DFT results

At the DFT (r2SCAN) level, HgCd₃S₃Se (R3m, no. 160) (on the lattice of HgZn3S3Se) (remark: without LO-TO splitting) shows a top optical phonon of 374 cm-1.